With G₀W₀@r2SCAN + r2SCAN relaxation energies, we obtain for the Pt$_\text{i}$ defect in InAlP$_2$ (space group #115) (remark: a lower state may be missing; spin-orbit coupling matters here, and is left out; less sure for a partly filled d or f shell; not converged with the cell's size; not checked against measurements) a (+1/0) level relative to the valence band maximum of 0.59 eV.
With DD-RSH-CAM, we obtain for the Ta$_\text{i}$ defect in Ge$_4$SeS$_3$ (space group #2) (ordered alloy) (remark: a lower state may be missing; spin-orbit coupling matters here, and is left out; less sure for a partly filled d or f shell; a charge may not be stable; an unsure finite-size correction; this method missed its lab check) a (+5/+4) level relative to the valence band maximum of 0.03 eV and a (+5/+4) level's depth below the conduction band minimum of 1.55 eV.
With HSE06 hybrid DFT, we obtain for Ga$_\text{Al}$–Vac$_\text{N}$ in wurtzite AlN (space group #186) (total magnetic moment 1 μB for q = 0 and 0 μB for q = -1, metastable configuration at q = 0) a (0/-1) level relative to the valence band maximum of 4.46 eV and a (0/-1) level's depth below the conduction band minimum of 1.13 eV.
Calculations on the Ar$_\text{i}$ defect in tetragonal PbTiO$_3$ with r2SCAN with HSE06 band edges (remark: the carriers may be the host's own; a lower state may be missing; a charge may not be stable; the host's gap is unsure; the carriers probably lie mostly on the host's atoms; the guest may have taken a host atom's site) yield a (+4/+2) level relative to the valence band maximum of 0.22 eV, a (+4/+2) level's depth below the conduction band minimum of 2.83 eV, a (+2/0) level relative to the valence band maximum of 0.86 eV and a (+2/0) level's depth below the conduction band minimum of 2.20 eV.